First-principles data

Fe3Pt4Ni5 in Pmmm, +2.4% uniaxial deformation along [001], cell otherwise fixed by DFT (PBEsol) => density of states within about 0.4 eV of the Fermi level 0.964 states/eV per atom, spin polarisation near the Fermi level -49.65 %, largest spin moment on one atom 3.035 μB, energy relative to the unstrained cell 6.899 meV/atom, uniaxial stress, positive in tension 7.415 GPa
GeSb2Se4, isolated sheet by r2SCAN meta-GGA (remark: doubtful) => electron affinity 4.67 eV